| Compound | Case | Method | Remark | Result |
|---|---|---|---|---|
| bare TiN(100) | surface Ti atom (bonded to H and 5 N; 0.1 Å above the adsorbate-free surface's top heavy atom) beside reacted HI (split into I (on Ti) and H (on Ti)), coverage 0.86 per nm² | PBEsol ΔSCF on r2SCAN+rVV10 geometries | its lab check passed, but had no case like this; its calibration, in a metal, may not carry over; other products may be lower | BE(Ti 2p3/2) relative to the Fermi edge with single-line experimental calibration 454.88 eV |
| bare, unpassivated (101) surface of the anatase polymorph of TiO$_{2}$ | surface Ti atom (bonded to 5 O, and to Cl of the adsorbate; 0.7 Å below the adsorbate-free surface's top heavy atom) beside intact adsorbed AlMe2Cl, surface coverage 0.86 nm⁻² | r2SCAN ΔSCF on r2SCAN+rVV10 geometries | its lab check passed, but had no case like this; its calibration, in a metal, may not carry over; less sure, as electrons probably drifted into a level that the hole pulls down; less sure for a transition metal in a compound | Ti 2p3/2 core-level binding energy (CLBE, from the surface's pre-adsorption vacuum level, aligned to one measured peak) 463.34 eV |